P42/mnm MgF2(101) on I4/mmm Li2CN2(101) by r2SCAN+rVV10 with HSE06 band edges → valence-band offset (MgF2 minus Li2CN2) -4.68 eV, conduction-band offset (MgF2 minus Li2CN2) 0.0297 eV
NaRhO2 (0001)/trigonal SiO2 (10-10) stack by r2SCAN+rVV10 with HSE06 band edges → valence-band offset (NaRhO2 minus SiO2) 3.89 eV, conduction-band offset (NaRhO2 minus SiO2) -0.731 eV
tetragonal BaTiO3 (110)/BP (110) stack by r2SCAN+rVV10 with HSE06 band edges → valence-band offset (BaTiO3 minus BP) -2.76 eV, conduction-band offset (BaTiO3 minus BP) -1.43 eV
Y3Al5O12 (110)/VFeSb (110) stack by r2SCAN+rVV10 with HSE06 band edges → valence-band offset (Y3Al5O12 minus VFeSb) -3.45 eV, conduction-band offset (Y3Al5O12 minus VFeSb) 1.36 eV
tetragonal BaTiO3 (100)/GaAs (100) stack, fit 2 by r2SCAN+rVV10 with HSE06 band edges → valence-band offset (BaTiO3 minus GaAs) -2.69 eV, conduction-band offset (BaTiO3 minus GaAs) -0.709 eV
Ge (110)/cubic PbTiO3 (100) stack, fit 3 by r2SCAN+rVV10 with HSE06 band edges → valence-band offset (Ge minus PbTiO3) 2.09 eV, conduction-band offset (Ge minus PbTiO3) 0.0498 eV
RuTe2 (100)/Ge (100) stack by r2SCAN+rVV10 with HSE06 band edges → valence-band offset (RuTe2 minus Ge) -1.15 eV, conduction-band offset (RuTe2 minus Ge) -1.12 eV
TlBiS2 (0001)/Rb2TeCl6 (111) stack by r2SCAN+rVV10 with HSE06 band edges → valence-band offset (TlBiS2 minus Rb2TeCl6) 2.38 eV, conduction-band offset (TlBiS2 minus Rb2TeCl6) -0.296 eV
tetragonal PbTiO3 (100)/La2O2Se (01-11) stack by r2SCAN+rVV10 with HSE06 band edges → valence-band offset (PbTiO3 minus La2O2Se) -0.656 eV, conduction-band offset (PbTiO3 minus La2O2Se) -1.06 eV
KO (110)/NiF2 (100) stack by r2SCAN+rVV10 with HSE06 band edges → valence-band offset (KO minus NiF2) 2.18 eV, conduction-band offset (KO minus NiF2) 0.429 eV
P-3m1 CaZn2P2(0001) on Fm-3m KI(100) by r2SCAN+rVV10 with HSE06 band edges → valence-band offset (CaZn2P2 minus KI) 1.95 eV, conduction-band offset (CaZn2P2 minus KI) -1.27 eV
BaMgF4 (010)/BaSnO3 (110) stack, fit 2 by r2SCAN+rVV10 with HSE06 band edges → valence-band offset (BaMgF4 minus BaSnO3) -2.55 eV, conduction-band offset (BaMgF4 minus BaSnO3) 4.33 eV
La4Ti3O12 (10-14)/TiO2 (112) (I4_1/amd) stack, fit 2 by r2SCAN+rVV10 with HSE06 band edges → valence-band offset (La4Ti3O12 minus TiO2) 0.254 eV, conduction-band offset (La4Ti3O12 minus TiO2) 1.16 eV
SrIn2P2 (0001)/SrF2 (111) stack by r2SCAN+rVV10 with HSE06 band edges → valence-band offset (SrIn2P2 minus SrF2) 5.23 eV, conduction-band offset (SrIn2P2 minus SrF2) -2.84 eV
MoO3 (100)/Ba2ZrS4 (110) stack by r2SCAN+rVV10 with HSE06 band edges → valence-band offset (MoO3 minus Ba2ZrS4) -2.67 eV, conduction-band offset (MoO3 minus Ba2ZrS4) -0.826 eV
R-3m RbSmO2(10-14) on Cmcm Ta3N5(001) by r2SCAN+rVV10 with HSE06 band edges (remark: 4f levels left out) → valence-band offset (RbSmO2 minus Ta3N5) -1.77 eV, conduction-band offset (RbSmO2 minus Ta3N5) 0.876 eV
RbTmS2 (0001)/CuGaSe2 (101) stack by r2SCAN+rVV10 with HSE06 band edges (remark: 4f levels left out) → valence-band offset (RbTmS2 minus CuGaSe2) 1.06 eV, conduction-band offset (RbTmS2 minus CuGaSe2) 2.88 eV
FeGa3 (001)/KN3 (001) stack by r2SCAN+rVV10 with HSE06 band edges → valence-band offset (FeGa3 minus KN3) 2.86 eV, conduction-band offset (FeGa3 minus KN3) -1.74 eV
CsHgF3 (110)/InSb (110) stack by r2SCAN+rVV10 with HSE06 band edges → valence-band offset (CsHgF3 minus InSb) -1.76 eV, conduction-band offset (CsHgF3 minus InSb) 0.486 eV
R-3m SnSb2Te4(0001) on P-3m1 Pd3P2S8(0001) by r2SCAN+rVV10 with HSE06 band edges → valence-band offset (SnSb2Te4 minus Pd3P2S8) 2.08 eV, conduction-band offset (SnSb2Te4 minus Pd3P2S8) -0.223 eV
InP (110)/Cu2SiS3 (010) stack by r2SCAN+rVV10 with HSE06 band edges → valence-band offset (InP minus Cu2SiS3) -0.0597 eV, conduction-band offset (InP minus Cu2SiS3) -1.18 eV
SiO2 (101) (P4_12_12)/B (10-11) stack, fit 3 by r2SCAN+rVV10 with HSE06 band edges → valence-band offset (SiO2 minus B) -5.72 eV, conduction-band offset (SiO2 minus B) -0.222 eV
La2O2S (0001)/LaOS (110) stack by r2SCAN+rVV10 with HSE06 band edges → valence-band offset (La2O2S minus LaOS) -1.30 eV, conduction-band offset (La2O2S minus LaOS) 0.274 eV
I-42d CdSiAs2(101) on F-43m AlSb(100) by r2SCAN+rVV10 with HSE06 band edges → valence-band offset (CdSiAs2 minus AlSb) -0.207 eV, conduction-band offset (CdSiAs2 minus AlSb) -0.308 eV